Calculations on the point defect Te_S in tetragonal Ag2CuSbS4 in I-42m (substituted fraction x = 1/16) with GGA-PBEsol yield a density of states within about 0.4 eV of the Fermi level of 0.305 states/eV per atom.

Calculations on trigonal Ga8N5P3 in P3m1 with HSE yield a calculated widest gap near the Fermi level of 0.233 eV and a calculated gap between filled and empty levels of 0.233 eV.

With r²SCAN, we obtain for the neutral point defect Va_Ta in orthorhombic La2TaN3O in Immm (relative to the pure elements, supercell of 35 atoms) (remark: doubtful) a formation energy of 11.37 eV.

Calculations on the point defect As_N (site 1 of 3) in triclinic ScHf5N5 in P-1 (substituted fraction x = 1/15) with r²SCAN yield a lattice constant a of 4.583 Å, a lattice constant b of 5.632 Å, a lattice constant c of 6.425 Å, a mean distance from the doped site to its 6 nearest neighbours of 2.475 Å and a change in volume per atom of 4.153 %.

With GGA-PBEsol, we obtain for the Heusler GdPd2In (110) surface (film 4.8 angstroms in thickness) a work function of 3.17 eV.

Calculations on Co8Ga in I4/mmm with GGA-PBEsol yield a density of states within about 0.4 eV of the Fermi level of 1.060 states/eV per atom, a spin polarisation near the Fermi level of -50.05 % and a largest spin moment on one atom of 1.514 μB.

With HSE, we obtain for the point defect F_O (5-fold site) in güggenite (MgCu2O3) (8.33% F doping) a density of states within about 0.4 eV of the Fermi level of 0.192 states/eV per atom.

Calculations on monoclinic KH3Cu2P2O8F2 in C2/m with DD-RSH-CAM (remark: doubtful) yield a calculated widest gap near the Fermi level of 8.199 eV.

With GGA-PBEsol, we obtain for the tetragonal NiCuTe (001) surface in P4/nmm (film 5.8 angstroms in thickness) a calculated band gap of 0.00 eV.

Calculations on Bi substituting for Se (site 1 of 6) in Cd4Se3Te in P3m1 (1 in 18) with r²SCAN yield a lattice constant a of 4.422 Å, a lattice constant c of 29.05 Å, a mean distance from the doped site to its 4 nearest neighbours of 2.853 Å and a change in volume per atom of 1.193 %.

With HSE, we obtain for the orthorhombic WCo5Pt6 (010) surface in Cmmm (film 17.0 angstroms in thickness) a work function of 4.59 eV.

With SCAN+rVV10, we obtain for Na10SrSn12 in I-43m a calculated widest gap near the Fermi level of 0.781 eV and a calculated gap between filled and empty levels of 0.781 eV.

With r²SCAN, we obtain for the point defect Au_Pt in tetragonal K3PtH5 in P4/mbm (substituted fraction x = 1/4) a net spin moment of the cell of 1 μB and a largest spin moment on one atom of 0.084 μB.

With rev-vdW-DF2, we obtain for orthorhombic ScHfZrAl3 in Imm2 a calculated band gap of 0.00 eV.

Calculations on the neutral point defect Va_Sb in tetragonal AgCu2SbTe4 in I-42m (40 atoms/cell) with GGA-PBEsol yield a density of states within about 0.4 eV of the Fermi level of 0.495 states/eV per atom.

Calculations on the tetragonal ordered Mg0.4Cd0.6Se0.4Te0.6 (100) surface in I-4m2 (film 4.5 angstroms in thickness) with HSE yield an electron affinity of 3.47 eV.

Calculations on a thin film exposing the (100) face of BaYb2NiO5 (thickness ≈ 7 Å) with MGGAC (remark: doubtful; 4f levels left out) yield an electron affinity of 1.56 eV.

With PET-OMat-S (machine-learned potential), we obtain for tetragonal Zr2TaFe in P4mm an elastic constant C44 of 31.26 GPa, a Poisson's ratio (Hill average) of 0.372, a longitudinal speed of sound in a polycrystal of 4.095 km/s, a transverse speed of sound in a polycrystal of 1.851 km/s and an elastic Debye temperature of 234.7 K.

With r2SCAN+D3(BJ)-ATM, we obtain for MgZrIn6 in P4/mmm a density of states within about 0.4 eV of the Fermi level of 0.420 states/eV per atom.

Calculations on the orthorhombic Nb3AsP2 (100) surface in Fdd2 (film 5.9 angstroms in thickness) with r²SCAN (remark: doubtful: it includes the strain energy of another functional's geometry) yield a surface energy of 2.10 J/m2.

With GGA-PBEsol, we obtain for the (101) surface of Ba2SmCu3O6 in P4/mmm (3.7 Å film) a net magnetic moment of 0.35 μB/atom.

With HSE, we obtain for tetragonal BaMg2As2 in I4/mmm a calculated smallest direct gap of 1.714 eV.

Calculations on cubic LiSr4Bi3O12 in Im-3m with MACE-MPA-0+D3(BJ) (machine-learned potential) yield a volume of 14.7 Å³/atom.

With PET-OMat-S (machine-learned potential), we obtain for orthorhombic Sc2NiPtSe7 in Imma a shear modulus (Hill average) of 29.01 GPa, a Young's modulus (Hill average) of 77.98 GPa, a highest zone-centre vibration of the computed cell of 265.3 cm⁻¹, an energy of mixing from Sc2Ni2Se7 and Sc2Pt2Se7 in the Fd-3m structure of 2.388 meV/atom, a Poisson's ratio (Hill average) of 0.344 and a longitudinal speed of sound in a polycrystal of 4.426 km/s.